Within PBE0-D3(BJ), gaseous [Sr(acac)2]2 (acac: acetylacetonato) is found to have a shortest Sr-O bond in the coordination sphere of the central atom of 2.396 angstrom, a longest Sr-O bond length, centre to ligand of 2.582 angstrom, an IAO charge on the central Sr of 1.80 e, a net Bader charge on the Sr center of 1.69 e and a distance between the two central atoms of 3.611 angstrom.
Within r2SCAN, SrTiO3 in Pm-3m (cubic perovskite structure, in shear on (110) along [001], other stresses relaxed) (remark: in r2SCAN the structure is unstable, or nearly so, even before it's strained) is found to have a shortest Sr–O bond length at peak stress among bonds present in the unstrained crystal of 2.44 angstrom, a d_max(Sr–O) at peak stress over pairs that are neighbors at zero strain of 3.23 angstrom, a shortest Ti–O bond length at peak stress among bonds present in the unstrained crystal of 1.86 angstrom and a d_max(Ti–O) at peak stress over pairs that are neighbors at zero strain of 2.16 angstrom.